PBEsol+SOC gives tetragonal CoCuO4 in I4_1md a density of states within about 0.4 eV of the Fermi level of 0.696 states/eV per atom, a largest spin moment on one atom of 0.889 μB and a largest orbital moment on one atom, in size of 0.028 μB.

TASK predicts that orthorhombic Ag2CuSnTe4 in Fmm2 has a density of states within about 0.4 eV of the Fermi level of 0.434 states/eV per atom.

TM predicts that triclinic ZnCu2Al2Se6 in P1 has a density of states within about 0.4 eV of the Fermi level of 0.478 states/eV per atom.

HSE12 gives Ir2Rh4Al3Ga3 in Pmmm (remark: doubtful: the average over energy may be far from the value at the Fermi level itself, and can even change the other way) a density of states within about 0.4 eV of the Fermi level of 0.195 states/eV per atom.

DFT-PBEsol predicts that Pd5AuAgIn5 in Cm (+1% biaxial strain in the (100) plane, other dimensions held) has a density of states within about 0.4 eV of the Fermi level of 0.390 states/eV per atom, an energy relative to the unstrained cell of 2.715 meV/atom and a mean in-plane stress, positive in tension of 2.415 GPa.

DFT (LDA) gives Pd4Se in P-421c a density of states within about 0.4 eV of the Fermi level of 0.547 states/eV per atom.

DFT (r2SCAN) gives monoclinic SrLaZn2Si2 in C2/m a density of states within about 0.4 eV of the Fermi level of 0.424 states/eV per atom and an energy relative to the P-3m1 order of 16.45 meV/atom.

BLYP gives HfTiNi2Cu2In2 in I-4 a density of states within about 0.4 eV of the Fermi level of 0.610 states/eV per atom.

rVV10 gives NiIn5 in I4/mcm a density of states within about 0.4 eV of the Fermi level of 0.364 states/eV per atom.

r2SCAN-L predicts that monoclinic NbMoW4CN5 in Pm has a density of states within about 0.4 eV of the Fermi level of 0.447 states/eV per atom.

SCAN+rVV10 gives Ba5Mg6 in P-6m2 a density of states within about 0.4 eV of the Fermi level of 0.988 states/eV per atom.

DFT-PBEsol gives monoclinic La8Cu2Ag in C2/m a density of states within about 0.4 eV of the Fermi level of 1.102 states/eV per atom.

SOGGA11 predicts that trigonal Hf2MoSiC4 in P3m1 (P3m1-type order, 20% pairs of dissimilar atoms) has a density of states within about 0.4 eV of the Fermi level of 0.377 states/eV per atom.

rVV10 gives trigonal NbW3Se5Te3 in P3m1 a density of states within about 0.4 eV of the Fermi level of 0.283 states/eV per atom.

DFT (LDA) predicts that tetragonal ScMn2Al5 in I4/mmm has a density of states within about 0.4 eV of the Fermi level of 0.476 states/eV per atom and a largest spin moment on one atom of 2.058 μB.

DFT (r2SCAN) gives Ti6CuRhPt4 in Pmmm a density of states within about 0.4 eV of the Fermi level of 0.998 states/eV per atom and an energy relative to the I4/mmm order of -2.014 meV/atom.

DFT (LDA) gives trigonal TaSn3S8 in P-3m1 (biaxially strained by -1.5% in the (0001) plane) a density of states within about 0.4 eV of the Fermi level of 0.173 states/eV per atom.

vdW-DF2 gives monoclinic ReMo3SSe7 in Pm a density of states within about 0.4 eV of the Fermi level of 0.346 states/eV per atom.

DFT (LDA) gives tetragonal Ni9ZnSb2 in P4/mmm a density of states within about 0.4 eV of the Fermi level of 0.829 states/eV per atom and a largest spin moment on one atom of 0.011 μB.

DFT (r2SCAN) gives tetragonal TiCrMn2Rh12 in I4/mmm a density of states within about 0.4 eV of the Fermi level of 1.058 states/eV per atom, a spin polarisation near the Fermi level of 22.73 % and a largest spin moment on one atom of 3.803 μB.

DFT (r2SCAN) predicts that SrMoW5S8 in P1 (at 15 GPa) has a density of states within about 0.4 eV of the Fermi level of 0.415 states/eV per atom.

DFT-PBEsol predicts that trigonal HfZrSbAs in P3m1 has a density of states within about 0.4 eV of the Fermi level of 0.282 states/eV per atom, a highest zone-centre vibration of the computed cell of 269.0 cm⁻¹ and an energy relative to the P-6m2 order of 0.746 meV/atom.

SOGGA predicts that tetragonal MgTi2Pt9 in P4/mmm has a density of states within about 0.4 eV of the Fermi level of 0.482 states/eV per atom.

DFT-PBEsol gives tetragonal LaRu12 in I4/mmm a density of states within about 0.4 eV of the Fermi level of 1.327 states/eV per atom.